Computed values

We ran r2SCAN with HSE06 band edges on Sc2Sb on 3C-SiC(110) (remark: this method failed its lab check) and found that its φ_Bn is 0.55 eV and its φ_Bp is 1.67 eV.

We ran r2SCAN+rVV10 with HSE06 band edges on I4/mcm CoSn2(110) on P-4m2 HgCdTe2(001) [zincblende (100)] (remark: this method failed a lab check: a barrier's change between two metals on one substrate) and found that its φ_Bn is -0.27 eV and its φ_Bp is 0.70 eV.

When YZn12 in contact with GaN(10-10) is calculated with r2SCAN with HSE06 band edges (remark: this method failed its lab check), the φ_Bn is 1.20 eV and the φ_Bp is 1.95 eV.

When Pm-3n W(111) on P63/mmc MoTe2(0001) is calculated with r2SCAN+rVV10, the d_min (film–substrate) is 2.74 Å and the interface dipole potential step ΔV is -0.07 eV.